Simulation summary

scalar-relativistic r2SCAN gives the isolated neutral Cd–Cd diatomic system (lowest state found, referenced to the free atoms) (remark: not checked against measurements) an interaction energy at a separation of 1.4 Å of 50.12 eV, an interaction energy at a separation of 1.5 Å of 33.13 eV, an interaction energy at a separation of 1.6 Å of 22.00 eV, an interaction energy at a separation of 1.8 Å of 9.717 eV, an interaction energy at a separation of 2 Å of 4.329 eV and an interaction energy at a separation of 2.2 Å of 1.907 eV.
scalar-relativistic r2SCAN predicts that a pair of neutral N and Cr atoms in vacuum (lowest state found, referenced to the free atoms) (remark: not checked against measurements) has an interaction energy at a separation of 0.1 Å of 12037.0 eV, an interaction energy at a separation of 0.125 Å of 8405.9 eV, an interaction energy at a separation of 0.15 Å of 6143.1 eV, an interaction energy at a separation of 0.2 Å of 3541.0 eV, an interaction energy at a separation of 0.25 Å of 2191.7 eV and an interaction energy at a separation of 0.3 Å of 1442.2 eV.
scalar-relativistic PBE0 predicts that a pair of neutral Si and Co atoms in vacuum (lowest state found, referenced to the free atoms) (remark: not checked against measurements) has an interaction energy at a separation of 0.2 Å of 7234.9 eV, an interaction energy at a separation of 0.25 Å of 4609.5 eV, an interaction energy at a separation of 0.3 Å of 3010.2 eV, an interaction energy at a separation of 0.35 Å of 2034.1 eV, an interaction energy at a separation of 0.4 Å of 1422.7 eV and an interaction energy at a separation of 0.45 Å of 1021.2 eV.
scalar-relativistic CCSD(T) predicts that a pair of neutral Mg and V atoms in vacuum (lowest state found, referenced to the free atoms) (remark: not checked against measurements; less sure, as one determinant describes the pair poorly) has an interaction energy at a separation of 0.8 Å of 148.6 eV, an interaction energy at a separation of 1.3 Å of 19.12 eV and an interaction energy at a separation of 1.4 Å of 13.44 eV.
scalar-relativistic LDA predicts that a pair of neutral Ca and Hf atoms in vacuum (lowest state found, referenced to the free atoms) (remark: not checked against measurements) has an interaction energy at a separation of 0.7 Å of 595.1 eV, an interaction energy at a separation of 0.8 Å of 355.5 eV and an interaction energy at a separation of 0.9 Å of 217.6 eV.
scalar-relativistic ωB97M-V gives a pair of neutral Li and Ga atoms in vacuum (lowest state found, referenced to the free atoms) (remark: not checked against measurements) an interaction energy at a separation of 2.2 Å of -0.429 eV.
scalar-relativistic ωB97M-V predicts that a pair of neutral S and Pt atoms in vacuum (lowest state found, referenced to the free atoms) (remark: not checked against measurements; lacks spin-orbit coupling, which matters here) has an interaction energy at a separation of 1 Å of 127.8 eV, an interaction energy at a separation of 1.1 Å of 77.35 eV, an interaction energy at a separation of 1.2 Å of 46.44 eV, an interaction energy at a separation of 1.3 Å of 27.07 eV, an interaction energy at a separation of 1.4 Å of 14.75 eV and an interaction energy at a separation of 1.5 Å of 6.891 eV.
scalar-relativistic MP2 predicts that a pair of neutral Ga and Y atoms in vacuum (lowest state found, referenced to the free atoms) (remark: not checked against measurements; less sure, as one determinant describes the pair poorly) has an interaction energy at a separation of 2.4 Å of -0.611 eV.
scalar-relativistic Hartree-Fock gives a pair of neutral F and Ir atoms in vacuum (lowest state found, referenced to the free atoms) (remark: not checked against measurements) an interaction energy at a separation of 0.2 Å of 10767.2 eV, an interaction energy at a separation of 0.25 Å of 6642.2 eV, an interaction energy at a separation of 0.3 Å of 4276.0 eV, an interaction energy at a separation of 0.35 Å of 2847.3 eV, an interaction energy at a separation of 0.4 Å of 1972.2 eV and an interaction energy at a separation of 0.45 Å of 1408.5 eV.
scalar-relativistic CCSD(T) predicts that a pair of neutral Co and Pb atoms in vacuum (lowest state found, referenced to the free atoms) (remark: not checked against measurements; lacks spin-orbit coupling, which matters here; less sure, as one determinant describes the pair poorly) has an interaction energy at a separation of 1.3 Å of 51.58 eV, an interaction energy at a separation of 1.8 Å of 4.278 eV, an interaction energy at a separation of 2 Å of 0.463 eV and an interaction energy at a separation of 2.2 Å of -0.963 eV.
scalar-relativistic ωB97M-V gives a pair of neutral Na and Fe atoms in vacuum (lowest state found, referenced to the free atoms) (remark: not checked against measurements) an interaction energy at a separation of 1.6 Å of 4.159 eV, an interaction energy at a separation of 1.8 Å of 1.820 eV, an interaction energy at a separation of 2 Å of 0.650 eV, an interaction energy at a separation of 2.2 Å of -0.002 eV and an interaction energy at a separation of 2.4 Å of -0.341 eV.
scalar-relativistic ωB97M-V gives a pair of neutral Zr and I atoms in vacuum (lowest state found, referenced to the free atoms) (remark: not checked against measurements) an interaction energy at a separation of 2.4 Å of -2.796 eV.
scalar-relativistic PBE0 predicts that a pair of neutral Ni and Tl atoms in vacuum (lowest state found, referenced to the free atoms) (remark: not checked against measurements; lacks spin-orbit coupling, which matters here) has an interaction energy at a separation of 1 Å of 185.6 eV, an interaction energy at a separation of 1.1 Å of 118.9 eV, an interaction energy at a separation of 1.2 Å of 76.42 eV, an interaction energy at a separation of 1.3 Å of 48.78 eV, an interaction energy at a separation of 1.4 Å of 31.11 eV and an interaction energy at a separation of 1.5 Å of 19.40 eV.
scalar-relativistic PBE0 gives a pair of neutral Ru and Te atoms in vacuum (lowest state found, referenced to the free atoms) (remark: not checked against measurements) an interaction energy at a separation of 0.8 Å of 637.5 eV, an interaction energy at a separation of 0.9 Å of 402.1 eV, an interaction energy at a separation of 1 Å of 260.3 eV, an interaction energy at a separation of 1.1 Å of 170.1 eV, an interaction energy at a separation of 1.2 Å of 110.6 eV and an interaction energy at a separation of 1.3 Å of 71.71 eV.
scalar-relativistic LDA predicts that a pair of neutral Ti and Br atoms in vacuum (lowest state found, referenced to the free atoms) (remark: not checked against measurements) has an interaction energy at a separation of 0.25 Å of 8250.7 eV, an interaction energy at a separation of 0.3 Å of 5383.1 eV, an interaction energy at a separation of 0.35 Å of 3725.9 eV, an interaction energy at a separation of 0.4 Å of 2601.3 eV, an interaction energy at a separation of 0.45 Å of 1817.9 eV and an interaction energy at a separation of 0.5 Å of 1308.5 eV.
scalar-relativistic Hartree-Fock predicts that an isolated pair of neutral C and In atoms (lowest electronic state found, relative to the separate atoms) (remark: not checked against measurements) has an interaction energy at a separation of 0.15 Å of 9684.2 eV, an interaction energy at a separation of 0.2 Å of 5685.5 eV, an interaction energy at a separation of 0.25 Å of 3559.9 eV, an interaction energy at a separation of 0.3 Å of 2332.8 eV, an interaction energy at a separation of 0.35 Å of 1600.7 eV and an interaction energy at a separation of 0.4 Å of 1146.2 eV.
scalar-relativistic r2SCAN predicts that a pair of neutral Zn and Ba atoms in vacuum (lowest state found, referenced to the free atoms) (remark: not checked against measurements) has an interaction energy at a separation of 2.2 Å of 2.178 eV, an interaction energy at a separation of 2.4 Å of 1.139 eV, an interaction energy at a separation of 2.6 Å of 0.576 eV, an interaction energy at a separation of 2.8 Å of 0.192 eV, an interaction energy at a separation of 3 Å of 0.019 eV and an interaction energy at a separation of 3.25 Å of -0.025 eV.
scalar-relativistic r2SCAN predicts that a pair of neutral P and Co atoms in vacuum (lowest state found, referenced to the free atoms) (remark: not checked against measurements; r2SCAN's free Co atom has a configuration that isn't the lowest in CCSD(T)) has an interaction energy at a separation of 1.4 Å of 5.688 eV, an interaction energy at a separation of 1.5 Å of 2.297 eV, an interaction energy at a separation of 1.6 Å of 0.105 eV, an interaction energy at a separation of 1.8 Å of -2.111 eV and an interaction energy at a separation of 2 Å of -2.699 eV.
scalar-relativistic Hartree-Fock gives the isolated neutral Ag–Ag diatomic system (lowest state found, referenced to the free atoms) (remark: not checked against measurements) an interaction energy at a separation of 0.35 Å of 8624.6 eV, an interaction energy at a separation of 0.4 Å of 5927.6 eV, an interaction energy at a separation of 0.45 Å of 4263.8 eV, an interaction energy at a separation of 0.5 Å of 3165.1 eV, an interaction energy at a separation of 0.6 Å of 1809.8 eV and an interaction energy at a separation of 0.7 Å of 1032.2 eV.
scalar-relativistic r2SCAN predicts that the isolated neutral Ne–Ne diatomic system (lowest state found, referenced to the free atoms) (remark: this method missed its lab check on noble gases' repulsion below 80 eV) has an interaction energy at a separation of 0.35 Å of 732.3 eV, an interaction energy at a separation of 0.4 Å of 514.5 eV, an interaction energy at a separation of 0.45 Å of 368.7 eV, an interaction energy at a separation of 0.5 Å of 269.6 eV, an interaction energy at a separation of 0.6 Å of 153.4 eV and an interaction energy at a separation of 0.7 Å of 95.84 eV.
scalar-relativistic PBE0 predicts that a pair of neutral Zr and Lu atoms in vacuum (lowest state found, referenced to the free atoms) (remark: not checked against measurements) has an interaction energy at a separation of 0.8 Å of 571.9 eV, an interaction energy at a separation of 0.9 Å of 347.6 eV, an interaction energy at a separation of 1 Å of 214.1 eV, an interaction energy at a separation of 1.1 Å of 133.9 eV, an interaction energy at a separation of 1.2 Å of 85.00 eV and an interaction energy at a separation of 1.3 Å of 54.37 eV.
scalar-relativistic LDA predicts that a pair of neutral La and Hf atoms in vacuum (lowest state found, referenced to the free atoms) (remark: not checked against measurements) has an interaction energy at a separation of 0.9 Å of 466.7 eV and an interaction energy at a separation of 1 Å of 292.8 eV.
scalar-relativistic r2SCAN predicts that a pair of neutral Mn and Co atoms in vacuum (lowest state found, referenced to the free atoms) (remark: not checked against measurements; r2SCAN's free Co atom has a configuration that isn't the lowest in CCSD(T)) has an interaction energy at a separation of 1.4 Å of 6.014 eV, an interaction energy at a separation of 1.5 Å of 3.092 eV, an interaction energy at a separation of 1.6 Å of 1.496 eV, an interaction energy at a separation of 1.8 Å of -0.401 eV and an interaction energy at a separation of 2 Å of -1.068 eV.
scalar-relativistic r2SCAN predicts that a pair of neutral O and Si atoms in vacuum (lowest state found, referenced to the free atoms) (remark: not checked against measurements) has an interaction energy at a separation of 0.35 Å of 786.4 eV, an interaction energy at a separation of 0.4 Å of 553.8 eV, an interaction energy at a separation of 0.45 Å of 400.7 eV, an interaction energy at a separation of 0.5 Å of 297.9 eV, an interaction energy at a separation of 0.6 Å of 177.4 eV and an interaction energy at a separation of 0.7 Å of 113.6 eV.
scalar-relativistic CCSD(T) predicts that a pair of neutral Na and Br atoms in vacuum (lowest state found, referenced to the free atoms) (remark: not checked against measurements) has an interaction energy at a separation of 0.5 Å of 794.5 eV, an interaction energy at a separation of 0.6 Å of 466.3 eV, an interaction energy at a separation of 0.7 Å of 273.4 eV, an interaction energy at a separation of 0.8 Å of 162.7 eV, an interaction energy at a separation of 0.9 Å of 100.7 eV and an interaction energy at a separation of 1 Å of 65.08 eV.
scalar-relativistic CCSD(T) predicts that a pair of neutral Cs and Hf atoms in vacuum (lowest state found, referenced to the free atoms) (remark: not checked against measurements; lacks spin-orbit coupling, which matters here; less sure, as one determinant describes the pair poorly) has an interaction energy at a separation of 2.2 Å of 3.725 eV.
scalar-relativistic ωB97M-V gives a pair of neutral Li and N atoms in vacuum (lowest state found, referenced to the free atoms) (remark: not checked against measurements) an interaction energy at a separation of 0.25 Å of 367.9 eV, an interaction energy at a separation of 0.3 Å of 242.9 eV, an interaction energy at a separation of 0.35 Å of 165.0 eV, an interaction energy at a separation of 0.4 Å of 115.1 eV, an interaction energy at a separation of 0.45 Å of 82.36 eV and an interaction energy at a separation of 0.5 Å of 60.51 eV.
scalar-relativistic r2SCAN predicts that a pair of neutral Zn and Br atoms in vacuum (lowest state found, referenced to the free atoms) (remark: not checked against measurements) has an interaction energy at a separation of 0.25 Å of 10657.7 eV, an interaction energy at a separation of 0.3 Å of 6990.3 eV, an interaction energy at a separation of 0.35 Å of 4619.6 eV, an interaction energy at a separation of 0.4 Å of 3194.2 eV, an interaction energy at a separation of 0.45 Å of 2295.2 eV and an interaction energy at a separation of 0.5 Å of 1672.8 eV.
scalar-relativistic MP2 predicts that a pair of neutral Fe and Kr atoms in vacuum (lowest state found, referenced to the free atoms) (remark: not checked against measurements) has an interaction energy at a separation of 1.6 Å of 8.492 eV, an interaction energy at a separation of 1.8 Å of 4.248 eV, an interaction energy at a separation of 2.6 Å of 0.464 eV, an interaction energy at a separation of 2.8 Å of 0.378 eV and an interaction energy at a separation of 3 Å of 0.213 eV.
scalar-relativistic MP2 gives the isolated neutral S–S diatomic system (lowest state found, referenced to the free atoms) (remark: not checked against measurements) an interaction energy at a separation of 1.6 Å of -2.308 eV and an interaction energy at a separation of 1.8 Å of -4.325 eV.
scalar-relativistic ωB97M-V predicts that a pair of neutral N and Mn atoms in vacuum (lowest state found, referenced to the free atoms) (remark: not checked against measurements) has an interaction energy at a separation of 0.125 Å of 8682.8 eV, an interaction energy at a separation of 0.15 Å of 6329.0 eV, an interaction energy at a separation of 0.2 Å of 3628.5 eV, an interaction energy at a separation of 0.25 Å of 2239.4 eV, an interaction energy at a separation of 0.3 Å of 1472.7 eV and an interaction energy at a separation of 0.35 Å of 1021.5 eV.
scalar-relativistic PBE0 predicts that a pair of neutral B and Fe atoms in vacuum (lowest state found, referenced to the free atoms) (remark: not checked against measurements) has an interaction energy at a separation of 0.1 Å of 9348.7 eV, an interaction energy at a separation of 0.125 Å of 6532.8 eV, an interaction energy at a separation of 0.15 Å of 4779.1 eV, an interaction energy at a separation of 0.2 Å of 2757.1 eV, an interaction energy at a separation of 0.25 Å of 1698.5 eV and an interaction energy at a separation of 0.3 Å of 1105.9 eV.